DFT results

compound  space group  case  theory  remark  result
CrLi2O2  #164  -  HSE06 hybrid DFT  not the ground state  near-Fermi-level density of states (DOS, window half-width ≈ 0.2 eV) 0.071 states/eV per atom; electron spin polarization in an energy window around EF -0.06 %; maximum local spin moment 2.643 Bohr magnetons
CuO  #131  -  WC  -  near-Fermi-level density of states (DOS, window half-width ≈ 0.2 eV) 0.562 states/eV per atom; average electron speed at the Fermi level 2.929 10⁵ m/s
Cu2MgCa3  #123  biaxial ε∥ = +0.5%, (100) plane  PBEsol+D3(BJ)  -  near-Fermi-level density of states (DOS, window half-width ≈ 0.2 eV) 0.829 states/eV per atom
Cd5Au  #189  -  HSE06 hybrid DFT  -  near-Fermi-level density of states (DOS, window half-width ≈ 0.2 eV) 0.190 states/eV per atom
Y4SbP2Se  P2/m  -  BEEF-vdW  -  near-Fermi-level density of states (DOS, window half-width ≈ 0.2 eV) 0.265 states/eV per atom
ZnRh2Ta  #139  -  M11-L  -  near-Fermi-level density of states (DOS, window half-width ≈ 0.2 eV) 0.296 states/eV per atom; average electron speed at the Fermi level 6.942 10⁵ m/s
IrRuSc2  #225  -  r2SCAN meta-GGA  -  near-Fermi-level density of states (DOS, window half-width ≈ 0.2 eV) 0.427 states/eV per atom; average electron speed at the Fermi level 7.952 10⁵ m/s; G_VRH 79.24 GPa; Hill-averaged Young's modulus 205.4 GPa; single-crystal elastic constant C11 293.3 GPa; single-crystal elastic constant C12 105.4 GPa
BaCaN4  C2  -1% biaxial strain in the (001) plane  DFT (PBEsol)  -  near-Fermi-level density of states (DOS, window half-width ≈ 0.2 eV) 0.454 states/eV per atom; E_strained − E_unstrained 0.842 meV atom⁻¹; average in-plane stress (tensile positive) -0.868 GPa
YMg6Sr  #123  cell parameters taken from CaMg6Y  DFT (PBEsol)  -  near-Fermi-level density of states (DOS, window half-width ≈ 0.2 eV) 0.838 states/eV per atom
ZrSe  P-6m2  on the lattice of ZrTe  DFT (PBEsol)  -  near-Fermi-level density of states (DOS, window half-width ≈ 0.2 eV) 0.155 states/eV per atom; average electron speed at the Fermi level 2.704 10⁵ m/s
ZrTaRu2  P4/mmm  -  SCAN+rVV10  -  near-Fermi-level density of states (DOS, window half-width ≈ 0.2 eV) 0.765 states/eV per atom
Ag2Te2Se  #12  -  optB88-vdW  -  near-Fermi-level density of states (DOS, window half-width ≈ 0.2 eV) 0.609 states/eV per atom; G_VRH 6.81 GPa; Hill-averaged Young's modulus 19.56 GPa; polycrystalline Poisson's ratio ν (Hill average) 0.436; polycrystalline longitudinal sound velocity 3.008 km/s; vt (polycrystal) 1.016 km/s
Al3Fe2Mn  #123  12 GPa  HLE17  -  near-Fermi-level density of states (DOS, window half-width ≈ 0.2 eV) 1.064 states/eV per atom; electron spin polarization in an energy window around EF -55.22 %; maximum local spin moment 3.068 Bohr magnetons
Mn3Ir3CrV  #187  under uniaxial strain of +2% in the [11-20] direction, other dimensions fixed  DFT (PBEsol)  doubtful: the cells may be in different spin or electronic states, so their differences needn't come from the stated change  near-Fermi-level density of states (DOS, window half-width ≈ 0.2 eV) 1.187 states/eV per atom; E_strained − E_unstrained 3.113 meV atom⁻¹; σ_uniaxial (tensile > 0) 6.416 GPa
C54 TiSi2  Fddd  +1% biaxial strain in the (010) plane  DFT-LDA  -  near-Fermi-level density of states (DOS, window half-width ≈ 0.2 eV) 0.372 states/eV per atom; E_strained − E_unstrained 3.813 meV atom⁻¹; average in-plane stress (tensile positive) 4.514 GPa
Ni2Y2Si  #71  -  r2SCAN meta-GGA  -  near-Fermi-level density of states (DOS, window half-width ≈ 0.2 eV) 0.663 states/eV per atom; ħω_p (directional average) 3.861 eV; mean ρ0 × λ over crystal directions 13.47 10⁻¹⁶ Ω m²
SnScSr  #129  -  HSE06 hybrid DFT  -  near-Fermi-level density of states (DOS, window half-width ≈ 0.2 eV) 1.026 states/eV per atom
GeSi3C3Sn  Amm2  -  BEEF-vdW  -  near-Fermi-level density of states (DOS, window half-width ≈ 0.2 eV) 0.103 states/eV per atom
Al2Ga2N3P  #156  biaxial ε∥ = +0.8%, (0001) plane  vdW-DF2  -  near-Fermi-level density of states (DOS, window half-width ≈ 0.2 eV) 0.051 states/eV per atom; E_strained − E_unstrained 1.454 meV atom⁻¹; average in-plane stress (tensile positive) 2.157 GPa
Ga3InP2Sb2  #6  uniaxial [100] strain of -1.5%  DFT (PBEsol)  -  near-Fermi-level density of states (DOS, window half-width ≈ 0.2 eV) 0.058 states/eV per atom; E_strained − E_unstrained 2.132 meV atom⁻¹; σ_uniaxial (tensile > 0) -1.792 GPa
GaPt2Ca2  #71  -  TPSS  -  near-Fermi-level density of states (DOS, window half-width ≈ 0.2 eV) 0.426 states/eV per atom
La4N3  #221  -  LAK  -  near-Fermi-level density of states (DOS, window half-width ≈ 0.2 eV) 0.307 states/eV per atom
Nb2Hf2CN2  #44  -  HSE06 hybrid DFT  -  near-Fermi-level density of states (DOS, window half-width ≈ 0.2 eV) 0.246 states/eV per atom; G_VRH 149.4 GPa; Hill-averaged Young's modulus 375.0 GPa; polycrystalline Poisson's ratio ν (Hill average) 0.255; polycrystalline longitudinal sound velocity 6.472 km/s; vt (polycrystal) 3.709 km/s
Pd2AsTe  P-6m2  -  HSE06 hybrid DFT  -  near-Fermi-level density of states (DOS, window half-width ≈ 0.2 eV) 0.456 states/eV per atom; average electron speed at the Fermi level 6.705 10⁵ m/s